We ran r²SCAN+U and HSE06 on MnNOSi in Pca2_1, orthorhombic (remark: signs depend on the cell's orientation) and found that its piezoelectric stress coefficient (e15) is -0.02 C/m², its piezoelectric stress coefficient (e24) is 0.12 C/m², its piezoelectric stress coefficient (e31) is -0.31 C/m², its piezoelectric stress coefficient (e32) is 0.02 C/m² and its piezoelectric stress coefficient (e33) is 1.54 C/m².
We ran r²SCAN+rVV10 and r²SCAN on AgHoTe2 in P-42_1m, tetragonal (remark: signs depend on the cell's orientation) and found that its piezoelectric stress coefficient (e14) is -0.11 C/m² and its piezoelectric stress coefficient (e36) is -0.58 C/m².
When CrO6PtTa in P4_2nm, tetragonal is calculated with PBEsol+U (remark: signs depend on the cell's orientation), the piezoelectric stress coefficient (e15) is -0.07 C/m², the piezoelectric stress coefficient (e31) is -0.20 C/m² and the piezoelectric stress coefficient (e33) is -0.60 C/m².
We ran r²SCAN on ZnBeSe2 in Cm (remark: signs depend on the cell's orientation) and found that its piezoelectric stress coefficient (e31) is -0.04 C/m², its piezoelectric stress coefficient (e32) is 0.06 C/m², its piezoelectric stress coefficient (e33) is -0.04 C/m² and its piezoelectric stress coefficient (e35) is 0.04 C/m².
When CaNbSi2O7 in C2 is calculated with r²SCAN and HSE06 (remark: signs depend on the cell's orientation), the piezoelectric stress coefficient (e14) is 0.31 C/m², the piezoelectric stress coefficient (e16) is 0.30 C/m², the piezoelectric stress coefficient (e21) is -0.18 C/m², the piezoelectric stress coefficient (e22) is -0.21 C/m², the piezoelectric stress coefficient (e23) is -0.20 C/m² and the piezoelectric stress coefficient (e25) is 0.15 C/m².
When Cl3La4NS3 in P6_3mc, hexagonal is calculated with r²SCAN (remark: signs depend on the cell's orientation), the piezoelectric stress coefficient (e15) is 0.15 C/m², the piezoelectric stress coefficient (e31) is 0.12 C/m² and the piezoelectric stress coefficient (e33) is -0.34 C/m².
When Al2Ga3P3S3 in Pmm2, orthorhombic is calculated with r²SCAN (remark: signs depend on the cell's orientation), the piezoelectric stress coefficient (e15) is 0.16 C/m², the piezoelectric stress coefficient (e24) is 0.23 C/m², the piezoelectric stress coefficient (e31) is 0.02 C/m², the piezoelectric stress coefficient (e32) is 0.01 C/m² and the piezoelectric stress coefficient (e33) is -0.02 C/m².
We ran r²SCAN+rVV10 and r²SCAN on 4H-I2Pb (remark: signs depend on the cell's orientation) and found that its piezoelectric stress coefficient (e15) is 0.07 C/m², its piezoelectric stress coefficient (e31) is 0.01 C/m² and its piezoelectric stress coefficient (e33) is 0.00 C/m².